compound; system; method; remark; result
Ga vacancy near the SiO2 interface on both polar faces of GaN; 0.6 Å inside GaN from its Ga-polar (0001) interface with SiO2 (interface 1), bonded to 3 N and 1 O; HSE06; "one site in one model; includes a wider rearrangement of the stack; this method missed its lab check"; "trap energy ET − EV for the +1/-2 transition, with respect to the GaN valence band 2.67 eV; conduction band minimum of GaN minus the (+1/-2) charge transition level 0.54 eV; +1/-2 CTL referenced to the VBM of amorphous SiO2 3.71 eV; conduction band minimum of amorphous SiO2 minus the (+1/-2) charge transition level 3.76 eV"
interstitial H near the interface of Si3N4 on the polar faces of GaN; 1.0 Å inside the amorphous Si3N4 from interface 1, where it meets the Ga face (0001) of GaN, charge +1 geometry bonded to 1 N, charge -1 geometry bonded to 1 Si; HISS; "one site in one model; one charge is only metastable; the defect moves or rebonds away from this site; the same calculation in HSE06 missed its lab check"; trap energy ET − EV for the +1/0 transition, with respect to the GaN valence band 5.00 eV
V_N near the Al2O3/GaN(0001) interface; at a depth of 1.5 Å in GaN, measured from interface 1 between its Ga face (0001) and Al2O3; HISS; "one site in one model; the defect moves or rebonds away from this site; includes a wider rearrangement of the stack; the same calculation in HSE06 missed its lab check"; trap energy ET − EV for the +3/+1 transition, with respect to the GaN valence band 2.20 eV